compound	case	theory	electron affinity [eV]
tin(II) oxide (SnO)	isolated sheet	LDA	3.26